Computed values

Formula  Space group  Case  Functional  Result
Cd<sub>3</sub>HgS<sub>2</sub>Se<sub>2</sub>  P3m1  (0001) in-plane biaxial strain of +2%  GGA-PBEsol  lowest optical-branch frequency at the BZ center (negative for an imaginary mode) 22.71 1/cm
Sr2ZrTiO6  Fm-3m  -  GGA-PBEsol  lowest optical-branch frequency at the BZ center (negative for an imaginary mode) -143.5 1/cm; mean electronic dielectric constant ε<sub>∞</sub> 5.351; polarization-averaged long-wavelength refractive index 2.313; optical anisotropy Δn (n<sub>e</sub> − n<sub>o</sub>) 0.000
Zr<sub>2</sub>SrBaO<sub>6</sub>  Amm2  -  MACE-MPA-0 (machine-learned potential)  lowest optical-branch frequency at the BZ center (negative for an imaginary mode) -38.91 1/cm
ordered Zn<sub>0.25</sub>Cd<sub>0.75</sub>Te  P-43m  -  GGA-PBE  lowest optical-branch frequency at the BZ center (negative for an imaginary mode) -76.27 1/cm
ottemannite Sn<sub>2</sub>S<sub>3</sub>  -  -  rVV10  lowest optical-branch frequency at the BZ center (negative for an imaginary mode) 29.85 1/cm
Ge3Si5  Amm2  +2% biaxial strain in the (100) plane, other dimensions held  SevenNet-0 (machine-learned potential)  lowest optical-branch frequency at the BZ center (negative for an imaginary mode) 95.18 1/cm
Sn4Se3S  Pm-3m  on the lattice of Pb4Se3S  GGA-PBEsol  lowest optical-branch frequency at the BZ center (negative for an imaginary mode) -92.70 1/cm
BN  P-6m2  (0001) in-plane biaxial strain of -1%  rev-vdW-DF2  lowest optical-branch frequency at the BZ center (negative for an imaginary mode) 50.36 1/cm
stannite-type HgCu<sub>2</sub>GeS<sub>4</sub>  -  +2.25% (001) biaxial strain, out-of-plane dimension fixed  SevenNet-0+D3(BJ) (machine-learned potential)  lowest optical-branch frequency at the BZ center (negative for an imaginary mode) 46.64 1/cm
FeMn3Zn4  P4/mmm  -  PET-OMat-S (machine-learned potential)  lowest optical-branch frequency at the BZ center (negative for an imaginary mode) 127.8 1/cm
Zr<sub>2</sub>LaKO<sub>6</sub>  P4/mmm  at the lattice parameters of KLaTi<sub>2</sub>O<sub>6</sub>  MACE-MPA-0 (machine-learned potential)  lowest optical-branch frequency at the BZ center (negative for an imaginary mode) -107.0 1/cm
NbTaLiCsO<sub>6</sub>  R3m  -  GGA-PBEsol  lowest optical-branch frequency at the BZ center (negative for an imaginary mode) 115.3 1/cm
ordered Al<sub>1.5</sub>Ga<sub>0.5</sub>S<sub>3</sub>  R3  uniaxially strained by +1.5% along [0001]  GGA-PBE  lowest optical-branch frequency at the BZ center (negative for an imaginary mode) 104.4 1/cm; mean electronic dielectric constant ε<sub>∞</sub> 8.055; polarization-averaged long-wavelength refractive index 2.838
CuZn2InSe4  I-42m  at 1 GPa  GGA-PBE  lowest optical-branch frequency at the BZ center (negative for an imaginary mode) 60.98 1/cm
ordered In<sub>0.4</sub>Ga<sub>0.6</sub>As  R3m  at the lattice parameters of In<sub>2</sub>Ga<sub>3</sub>P<sub>5</sub>  PET-OMat-S (machine-learned potential)  lowest optical-branch frequency at the BZ center (negative for an imaginary mode) 11.33 1/cm
AgWO3  Pm-3m  -  MACE-MPA-0 (machine-learned potential)  lowest optical-branch frequency at the BZ center (negative for an imaginary mode) 65.01 1/cm
MoSe<sub>2</sub>  -  2D form, at the lattice parameters of MoS<sub>2</sub>  Stillinger-Weber (force field)  lowest optical-branch frequency at the BZ center (negative for an imaginary mode) 167.7 1/cm
NiRuMo<sub>6</sub>  Pm-3  -  GGA-PBEsol  lowest optical-branch frequency at the BZ center (negative for an imaginary mode) 86.71 1/cm
CdCa<sub>3</sub>F<sub>8</sub>  Pm-3m  -  GGA-PBE  lowest optical-branch frequency at the BZ center (negative for an imaginary mode) 44.62 1/cm; mean electronic dielectric constant ε<sub>∞</sub> 2.374; polarization-averaged long-wavelength refractive index 1.541; optical anisotropy Δn (n<sub>e</sub> − n<sub>o</sub>) 0.000
ZrWMo2N4  P-3m1  -  SevenNet-l3i5 (machine-learned potential)  lowest optical-branch frequency at the BZ center (negative for an imaginary mode) 60.95 1/cm
RuO<sub>2</sub>  P4<sub>2</sub>/mnm  uniaxially strained by +1% along [001]  GFN1-xTB (tight binding)  lowest optical-branch frequency at the BZ center (negative for an imaginary mode) 146.3 1/cm
ReNa2Cl6  R-3  on the lattice of ReAg2Cl6  rVV10  lowest optical-branch frequency at the BZ center (negative for an imaginary mode) 56.98 1/cm
TiN  -  uniaxially strained by +0.75% along [110]  MEAM (force field)  lowest optical-branch frequency at the BZ center (negative for an imaginary mode) 464.1 1/cm
L12 NbCo3  Pm-3m  -3% biaxial strain in the (001) plane  GGA-PBE  lowest optical-branch frequency at the BZ center (negative for an imaginary mode) 172.6 1/cm
NbW<sub>3</sub>GeSi<sub>7</sub>  Cm  -  PET-OMat-S (machine-learned potential)  lowest optical-branch frequency at the BZ center (negative for an imaginary mode) 98.10 1/cm
Sn<sub>2</sub>Ge<sub>5</sub>Se<sub>7</sub>  C2/m  -  SevenNet-l3i5 (machine-learned potential)  lowest optical-branch frequency at the BZ center (negative for an imaginary mode) -73.31 1/cm
ZrSiGeO<sub>6</sub>  P2  -  MACE-MPA-0 (machine-learned potential)  lowest optical-branch frequency at the BZ center (negative for an imaginary mode) -85.34 1/cm
ordered Sc<sub>0.8</sub>Al<sub>0.2</sub>N  I4/mmm  at 7.5 gigapascals  GGA-PBE  lowest optical-branch frequency at the BZ center (negative for an imaginary mode) 84.37 1/cm
2H-Si<sub>0.5</sub>Ge<sub>0.5</sub>  -  -  LDA  lowest optical-branch frequency at the BZ center (negative for an imaginary mode) 71.81 1/cm
hexagonal close-packed Rh  -  -  r²SCAN  lowest optical-branch frequency at the BZ center (negative for an imaginary mode) 150.6 1/cm
Sn<sub>3</sub>Cu<sub>2</sub>Ni<sub>6</sub>Pd  P-3m1  -  PET-OMat-S (machine-learned potential)  lowest optical-branch frequency at the BZ center (negative for an imaginary mode) 45.97 1/cm
InAgPCl  P3m1  -  revPBE  lowest optical-branch frequency at the BZ center (negative for an imaginary mode) 28.99 1/cm